compound & space group & system & theory & remark & result \\
\hline
aqueous-phase [Cd(C$_{5}$H$_{7}$O$_{2}$)(OH)(H$_{2}$O)$_{2}$] & - & distorted trigonal bipyramidal, singlet, ligand bound by 2 carbonyl O; ligand, in any protonation state: acetylacetonate & B3LYP-D4/C-PCM with no outer waters & - & shortest bond length from Cd to the ligand's carbonyl O 2.221 Å; longest bond length from Cd to the ligand's carbonyl O 2.276 Å; Cd–OH distance 2.120 Å; shortest Cd–OH2 bond length 2.397 Å; Cd–H2O bond length (max) 2.443 Å \\
aqueous germanium–germanium bond oxidation in the Ge(GeH$_{3}$)$_{2}$(OH)–GeH$_{3}$ cluster model of Ge with ClO⁻ as the oxidant & - & 1 M etchant, 3 extra explicit solvent waters, competing path to the lowest found, oxidation in multiple steps & LC-ωPBE-D3(BJ)/SMD//B3LYP-D4 & this method missed its lab check; rough, as a constrained structure stands in for a saddle; only the oxidant's O transfer was searched, and its Cl transfer may be much faster; ωB97M-V's barriers for Ge and SiGe are far above those from measured etch rates & free energy of activation ΔG$_{act}$ (25 °C, max. rise from reactants or any prior minimum) 124.3 kJ/mol \\
(111)-oriented germanium in which every top surface atom carries one H atom & - & etch step (*Ge)Si(OH)3 + HF(g) → *GeH + SiF(OH)3(g) (HF breaking the last Si-Ge back bond), 1.25 nm² surface cell & HSE06-D3(BJ)//r²SCAN+rVV10 with a ωB97M-V cluster correction & not checked against measurements & adsorption energy E$_{ads}$ before reaction (negative = exothermic) -0.48 eV; ΣE(isolated products) − ΣE(isolated reactants) -1.08 eV; reaction energy from separated reactants to adsorbed products -1.37 eV; desorption energy of the gas-phase product 0.29 eV \\
CH$_{2}$CCH$_{2}$* on Si-precovered Ni-terminated δ-Ni$_{2}$Si(100) (cell axes ordered b < a < c, 7.6 Si per nm²) & - & surface cell area 1.05 nm² & RPBE//rev-vdW-DF2 & the same calculation in rev-vdW-DF2 missed its lab check on clean surfaces & E$_{ad}$ (negative = bound) -1.08 eV; adsorption energy difference from the bare surface (positive if weaker) -0.20 eV \\
m-HfO$_{2}$ & - & tungsten-silicon pair (W$_{\mathrm{Hf}}$–Si$_{\mathrm{Hf}}$), N↑ − N↓ equivalent to 1 μB at q = -1 and 2 μB at q = -2, higher-lying local minimum at q = -2 & r2SCAN & may be a broken-symmetry spin state; the host also self-traps holes; such values missed their lab check & PL band width W(0 K) for hole capture by the -2 state 0.54 eV \\
4H-SiC & - & silicon-gallium pair (Si$_{\mathrm{C}}$–Ga$_{\mathrm{Si}}$), lowest formation energy configuration for each q & DD-r²SCAN & the pair may not be bound; not checked against measurements & transition level ε(0/1−) measured from the VBM 1.64 eV; pressure coefficient of the energy separation from the VBM up to the (0/-1) level 9 meV/GPa; ∂(E$_{CBM}$ − ε(0/-1))/∂P -6 meV/GPa \\
InAlP$_{2}$ (P-4m2) with a substitutional Zn concentration of 3.4×10²⁰/cm³ (3.12% of Al lattice sites) & - & non-SOC calculation, ordered alloy host at its undoped r2SCAN lattice constants, periodic neutral impurity array & LAK on r²SCAN geometries & the same calculation in HSE06 missed its lab check & m*$_{opt}$ along c (rigid-band model of the undoped host at the same hole density) 0.749 m0; hole optical effective mass perpendicular to c from the rigid bands of the pristine host at equal carrier density 0.591 m0 \\
otherwise clean InAs(110) & - & reaction Ga(C2H5)2* → GaC2H5* + H* + C2H4(g) (β-hydride elimination; the group's β H atom goes to a surface In atom that is bonded to its site) at two bonded surface atoms (In-H and As-Ga(C2H5)2), 1.57 nm² cell & transition-state theory on HSE06-D3(BJ)//r²SCAN+rVV10 & not checked against measurements & log10[k(400 °C)/s⁻¹] -0.8; log10[k(550 °C)/s⁻¹] 1.7; log10[k(700 °C)/s⁻¹] 3.4 \\
the aqueous cleavage of the Si-N bond of Si(OH)3-NH2 (a cluster model of silicon nitride) by OH⁻ & - & 6 further explicit waters, etchant at 1 mol/L, associative path & r²SCAN-D4/SMD//B3LYP-D4 & this method missed its lab check & relative Gibbs energy of the pre-reactive complex (25 °C, separated reactants as zero) -22.6 kJ/mol; free energy of activation from the separated reactants to the first transition state at 25 °C (Si–O bond formation with 2 hydrogen transfers) 23.4 kJ/mol; ΔG of the adduct intermediate with respect to the separate reactants at 25 °C -15.5 kJ/mol; ΔG(isolated reactants → transition state 2) for cleavage of the Si–N bond at 25 °C -10.4 kJ/mol; relative free energy of the product complex (PC) at 25 °C, with the sum of the isolated reactants set to zero -71.1 kJ/mol \\
Ir monomer on Al(110) & - & - & transition-state theory on r²SCAN+rVV10 & this method missed its lab check on barriers; the adatom is metastable, as it's lower once it enters or rearranges the surface; the prefactor is assumed, and may be tenfold off & atomic exchange rate per path, adatom with surface atom, at 25 °C 22000 s⁻¹; atomic exchange rate per path, adatom with surface atom, at 100 °C 1.4e+06 s⁻¹; atomic exchange rate per path, adatom with surface atom, at 250 °C 1.7e+08 s⁻¹; atomic exchange rate per path, adatom with surface atom, at 400 °C 2.5e+09 s⁻¹ \\
Pt$_{2}$Si & I4/mmm & suspended (101)-oriented film, 2.96 nm in thickness,, 27-atomic-layer slab, both surfaces Pt-terminated, unrelaxed spacing of 0.82 Å to the subsurface Si layer, T = 300 K, transport along [1$\bar{1}$$\bar{1}$] & r2SCAN & not checked against measurements & ballistic conductance per unit width G/W 17.9 G₀/nm; ballistic conductance normalised to cross-sectional area 0.470 ×10¹⁵ S/m²; ratio of ballistic conductance per cross-sectional area to that of the bulk 0.584; relative conductivity σ/σ$_{bulk}$ (constant-τ approximation, same τ for both) 0.440 \\
InN & P63mc & wurtzite structure, in shear on (0001) along [1-100], other stresses relaxed & RPBE & - & true stress in shear at 38.5% strain 9.68 GPa \\